Computed values

According to DFT (r2SCAN), Y3InO (P63/mmc) has an ε2^inter(0.5 eV) of 24, an ε2^inter(0.75 eV) of 22, an ε2^inter(1 eV) of 22, an ε2^inter(1.25 eV) of 24, an ε2^inter(1.5 eV) of 21 and an ε2^inter(2 eV) of 12. According to DFT (r2SCAN), Mg₈Au₂Ga₃ (Cmmm) has an average Mg Bader charge of 1.49 e, an average Au Bader charge of -3.03 e and an average Ga Bader charge of -1.96 e. At the DFT (r2SCAN) level, HfTiCAs (P63mc) shows an unscreened intraband plasma energy of 4.23 eV, a minimum unscreened plasma energy over polarizations of 3.12 eV, an energy of the lowest plasmon mode of 20.42 eV, a total solar absorptance of an opaque surface of 51 %, a T_vis of a 10 nm film of 28 % and a hyperbolic window width of 0.14 eV. At the DFT (r2SCAN) level, YRuGa₂ (P2₁/m) shows a n(Y 4d) per atom summed over filled states of 2.0, an occupied Y 4d band center relative to the Fermi level of -2.49 eV, a n(Ru 4d) per atom summed over filled states of 7.5, an occupied Ru 4d band center relative to the Fermi level of -2.07 eV, a n(Ga 4s) per atom summed over filled states of 1.0 and an occupied Ga 4s band center relative to the Fermi level of -6.80 eV. At the DFT (r2SCAN) level, Sr2CrPaS6 (P21/c) shows a largest local spin moment inside an integration sphere of 2.71 μ_B, a splitting between spin-up and spin-down bands averaged over the top 1 eV of filled states of 0.024 eV, an average spin splitting in the lowest 1 eV of unoccupied states of 0.010 eV and an energy of the lowest competing magnetic order relative to the lowest altermagnetic order of 1.4 meV per magnetic atom. According to DFT (r2SCAN), NaTlHgF₆ (P4₂nm) has an n-type DOS effective mass of 0.50 m₀, an electron effective density of states (Nc) at 300 K of 9e+18 cm^-3, a gap to the next-higher conduction band of 1.14 eV, a mh of 2.9 m₀, a hole DOS mass mdh of 13 m₀ and an effective density of states in the valence band at 300 K of 1.2e+21 cm^-3. At the DFT (r2SCAN) level, Pt2AuB2 (I4/mmm) shows a n(Pt 5d) per atom summed over filled states of 8.7, an occupied Pt 5d band center relative to the Fermi level of -4.78 eV, a n(Au 5d) per atom summed over filled states of 9.7, an occupied Au 5d band center relative to the Fermi level of -4.46 eV, a n(B 2p) per atom summed over filled states of 2.3 and an occupied B 2p band center relative to the Fermi level of -5.83 eV. According to DFT (r2SCAN), Ca₂YSnO (P4/mmm) has an average Ca Bader charge of 1.29 e, an average Y Bader charge of 1.47 e, an average Sn Bader charge of -2.48 e and an average O Bader charge of -1.57 e. At the r2SCAN+U level, Ca2FeIrO6 (P21/c) shows a hole effective mass mh* at 15° from the (001) normal of 2.3 m₀, a b-axis hole effective mass of 4.8 m₀ and a mh* (15° from a) of 5.3 m₀. At the DFT (r2SCAN) level, YbRe₃O₁₂ (P6₃/m) shows a bulk modulus B of 28 GPa. According to r2SCAN+U+rVV10 shifted to the HSE06 gap, V₃TeI₄Br₃ (P1) has a refractive index extrapolated to infinite wavelength of 2.54, an ε_inf of 6.47, a refractive index n (λ = 589 nm) of 2.71, an optical birefringence (λ → ∞) of 0.328, a Δn at 589 nm of 0.940 and a direct absorption edge (α = 1 μm⁻¹) of 1.58 eV. According to DFT (r2SCAN), AgAu₅Zn₈ (I4̄) has an electronic density of states at the Fermi level N(EF) of 0.28 per eV per atom.